| crystal | method | remark | defect formation energy (DFE) at q = 0 vs. V(bcc) and S(α) [eV] |
|---|---|---|---|
| V on S (substitutional) in a freestanding 2H-MoS₂ monolayer | r²SCAN+rVV10 | not checked against measurements | 3.72 |